[DFT-r2SCAN] YSc2Pd3 (P4/mmm), (110) surface, 9.4 Å film: work function = 3.36 eV
[TM] hexagonal Pd₅Pt (P6̄m2), (112̄0) facet, film thickness 8.2 Å: work function = 4.88 eV
[DFT-HSE06] monoclinic Ba₆PN₂ (C2/m), (010) facet, film thickness 4.1 Å: work function = 1.83 eV
[DFT (LDA)] tetragonal PdIr₈ (I4/mmm), (110) facet, film thickness 11.5 Å: work function = 5.66 eV
[SG4] orthorhombic NiPt₂Ta (Pmmn), (100) facet, film thickness 8.8 Å: work function = 4.94 eV
[DFT-PBEsol] tetragonal Zn₄Rh₅Si (P4/mmm), (101) facet, film thickness 11.6 Å: work function = 4.25 eV
[DFT-r2SCAN] monoclinic Cu₃Ag₄ (C2/m), (001) facet, film thickness 22.6 Å: work function = 4.19 eV
[EV93] monoclinic PtCo₃Fe (P2₁/m), (010) facet, film thickness 7.2 Å: work function = 4.06 eV
[DFT (LDA)] tetragonal RhCaSi (P4/nmm), (100) facet, film thickness 10.2 Å: work function = 3.63 eV
[DFT-HSE06] rhombohedral Ni₂PdPt (R3̄m), (112̄0) facet, film thickness 8.0 Å: work function = 4.56 eV
[mBEEF] rhombohedral MoTa₆ (R3̄), (101̄1) facet, film thickness 8.2 Å: work function = 3.90 eV
[SOGGA] PdTiP, slab model of the (001) surface, slab thickness of about 11 Å, indexed in the ordered cell, Ti atoms nearest the surface replaced with V: work function = 4.27 eV